Computed values

Formula & Space group & Case & Method & Remark & Result \\
\hline
the reactant complex of the gas-phase protolysis Nb((CH3)3CN)(N(CH3)2)3 + (CH3)3CNH2 → Nb((CH3)3CNH)((CH3)3CN)(N(CH3)2)2 + HN(CH3)2 & - & singlet & ωB97X-D3(BJ) & - & S − ΣS(free reactants) at 298 K, 1 bar -189.0 J/(mol K); q$_{Hirshfeld}$ (first reactant fragment) -0.19 e \\
cubic Y2O3 & Ia-3 & Ge on Y's site next to interstitial H, charge 0, on the Y site with 6 O at 2.28 Å, atom: Ge with 3 O at 1.89 to 2.00 Å, part of the defect & HSE06 ΔSCF on r2SCAN geometries & such values missed their lab check & Ge 2p core-level binding energy shift relative to substitutional Ge on the Y site in charge state +1 -1.45 eV \\